Computed values

1. Mg2Cd3Se2Te3 [I-4m2], (100) surface, 4.5 Å film: HSE06 hybrid DFT surface energy σ 0.3 J/m^2
2. Fr3OI [P63/mmc], (10-10) surface, 7.0 Å film: HSE06 hybrid DFT (remark: doubtful: it includes the strain energy of another functional's geometry) surface energy σ 0.1 J/m^2
3. (100) SrCeI4 surface [C2/c], 8.3 Å slab: GGA-PBEsol surface energy σ 0.3 J/m^2
4. (0001) Mg2In7 surface [P-31m], 21.9 Å slab: BEEF-vdW (remark: doubtful: it includes the strain energy of another functional's geometry) surface energy σ 0.4 J/m^2